Simulation summary

In3Ga3PAs5 [Pmm2, #25] (uniaxial ε_[001] = +1.5%, ε_⊥ = 0) was studied in r2SCAN, where its calculated band-gap energy equals 0.33 eV.
Cr3Ru3P2 [Pm, #6] (under biaxial strain of -1% in the (010) plane) was studied in PET-MAD-S 1.6 (machine-learned potential), where its volume equals 12.5 Å³ per atom.
Within HSE06, V3CrO8 [Cmmm] (+1.5% biaxial strain in the (001) plane) is found to have a total magnetic moment per atom of 0.42 μ_B/atom.
Within PBE, Si5C4Ge [Cm] (+0.5% uniaxial strain along [100]) is found to have a volume of 12.2 Å³ per atom.
Within r2SCAN+D3(BJ), AlB3N4 [Pmm2, #25] is found to have a calculated band-gap energy of 2.97 eV.
Within PBE+D3, zinc germanium dinitride (ZnGeN2) [R3m, #160] (ε_[0001] = +2%, uniaxial) is found to have a strain energy per atom of 3.918 meV/atom and a uniaxial stress (tension positive) of 5.221 GPa.
Within LAK, SbO2 [Fm-3m] is found to have an E_form of -1.08 eV atom⁻¹. Experiment gives SbO2 (phase not stated) a formation enthalpy of -1.568 eV/atom (298 K).
Within PBEsol, anatase titania (ε_[110] = -1%, uniaxial) is found to have a minimum optical phonon frequency ω_min at the Γ point (imaginary modes negative) of 142.4 cm-1.
Ba3TaTi2O9 [P4/mmm] (at 6 GPa) was studied in SevenNet-0 (machine-learned potential), where its volume equals 13.1 Å³ per atom.
Ti2SiO6 [C2] (-3% uniaxial strain along [001]) was studied in HSE06, where its calculated band-gap energy equals 5.46 eV.
Within MACE-MPA-0 (machine-learned potential), Bi2FeAlO6 [R3, #146] ((0001) in-plane biaxial strain of +3%, no out-of-plane cell relaxation) (remark: not the ground state) is found to have a strain energy per atom of 20.91 meV/atom and a half-trace of the in-plane stress tensor (compression negative) of 8.480 GPa.
Within PBEsol, HfZr2GeO8 [Pm] is found to have a crystallographic density D_x of 4.011 g/cc, a mean distance to the closest neighbouring atom of 1.907 Å, a unit-cell edge length a of 6.322 Å, a lattice constant b of 3.928 Å, a cell length c of 9.362 Å and a conventional unit-cell parameter β of 90.13 °.
LiLaTiNbO6 [F-43m, #216] was studied in SevenNet-0 (machine-learned potential) (remark: without LO-TO splitting), where its highest-frequency Γ mode without LO–TO splitting equals 765 cm-1.
Within PBE, InHF2 [P4/mmm, #123] (under biaxial strain of +3% in the (001) plane) is found to have a volume of 17.7 Å³ per atom.
ScGaN2 [R-3m, #166] (ε_[11-20] = +3%, uniaxial) was studied in SevenNet-l3i5 (machine-learned potential), where its volume equals 10.8 Å³ per atom.
zinc-blende TiC [F-43m] (on the lattice of TaC) was studied in LDA, where its mean distance to the closest neighbouring atom equals 2.066 Å and its mean Ti-site bond distance (CN = 4) equals 2.066 Å.